Computed values

| compound | space group | method | result |
|---|---|---|---|
| KNa2IrN2 | Pnnm | r²SCAN | m_e* (DOS) 7.9 m_0; N_C (300 K) 5.6e+20 per cm³; energy separation to the next conduction band 0.00 eV; hole mass 1.7 m_0; density of states effective mass of holes 6.8 m_0; effective density of states for holes at T = 300 K 4.5e+20 per cm³ |
| HfTi2Sn | Cmcm | r²SCAN | heat of formation -0.32 eV per atom |